Calculated properties

| compound | case | theory | remark | result |
|---|---|---|---|---|
| bare Ir(111) | reaction Pt(MeCp)Me3 → C9H15Pt* + H* (dissociative adsorption), 1.02 nm² cell | rev-vdW-DF2//r2SCAN+rVV10 | not checked against measurements | E_ads before reaction (negative = bound) -1.03 eV; reaction energy from separated reactants to product -1.34 eV; product energy referenced to the separated reactants, at the energetically preferred site found -1.41 eV |
| otherwise H-covered Si(001)-2×1 | reaction B2H6(g) → BH3* + BH3(g) (dissociative adsorption) at the two atoms of one dimer (bare Ge and bare Ge), 2.36 nm² cell | ωB97M-V//r2SCAN+rVV10 | not checked against measurements | E_ads before reaction (negative = bound) -0.43 eV; reaction energy from separated reactants to separated products 0.37 eV |
| hydroxylated monoclinic ZrO2(001), with 7.5 bridging OH per nm² | reaction O-H* + AlMe2Cl → O-AlMeCl* + CH4 (first ligand exchange), 1.07 nm² cell | rev-vdW-DF2//r2SCAN+rVV10 | not checked against measurements | E_ads before reaction (negative = bound) -1.88 eV; reaction energy from separated reactants to separated products -2.12 eV; reaction energy ΔE, separated reactants → separated products, at the most favorable site found -3.53 eV; reaction energy from separated reactants to adsorbed products, before desorption -2.26 eV; product desorption energy 0.14 eV |
| Si(111), with one H on each top Si atom | etch step (*Si)3Si(NH2) + H2O(g) → (*Si)2Si(NH2)(OH) + *SiH (H2O breaking the Si-Si back bond), 1.15 nm² cell | HSE06-D3(BJ)//r2SCAN+rVV10 with a ωB97M-V cluster correction | not checked against measurements | adsorption energy E_ads before reaction (negative = exothermic) -0.25 eV; product energy relative to the separated reactants -0.07 eV |
| α-cristobalite SiO2(101) with 4.9 single silanols per nm² | etch step (*O)3Si(OCH3) + H2O(g) → (*O)3Si(OH) + CH3OH(g) (H2O replacing OCH3), 1.63 nm² cell | rev-vdW-DF2//r2SCAN+rVV10 | not checked against measurements | adsorption energy E_ads before reaction (negative = exothermic) -0.67 eV; reaction energy from separated reactants to separated products 0.15 eV; reaction energy ΔE at the most favourable site found (isolated reactants to isolated products) 0.05 eV; reaction energy from separated reactants to adsorbed products -0.49 eV; desorption energy of the gas-phase product 0.63 eV |
| hydroxylated anatase TiO₂(001) with 4.7×10¹⁴ cm⁻² terminal OH groups | reaction O-H* + TiCl4 → O-TiCl3* + HCl (first ligand exchange), 1.28 nm² surface cell | HSE06-D3(BJ)//r2SCAN+rVV10 | not checked against measurements; a more strongly bound state lies off this path | E_ads before reaction (negative = bound) -1.03 eV |
| OH-terminated a-InGaZnO₄, 6.9 OH/nm² | etch step *Ga + *OH + HI(g) → *Ga-I + H2O(g) (HI turning OH into H2O, with its I going to Ga), 1.16 nm² surface cell | RPBE//r2SCAN+rVV10 | not checked against measurements; one patch of a glass that a learned potential made; the surface is metastable, as it has a lower form | E_ads before reaction (negative = bound) 0.17 eV; reaction energy from the separated reactants to the separated products -0.92 eV; reaction energy from the separated reactants to the adsorbed products, before desorption -1.26 eV; E_des of the gaseous product 0.33 eV |
| dimerized Ge(100)-(2×1) with one terminal Ge-H bond per dimer atom | etch step (*Ge)2GeF2 + HF(g) → (*Ge)GeF3 + *GeH (HF breaking the Ge-Ge back bond; once the site has reacted with 1 HF), 1.28 nm² surface cell | HSE06-D3(BJ)//r2SCAN+rVV10 with a ωB97M-V cluster correction | not checked against measurements | adsorption energy E_ads before reaction (negative = exothermic) -0.41 eV; product energy relative to the separated reactants -0.10 eV |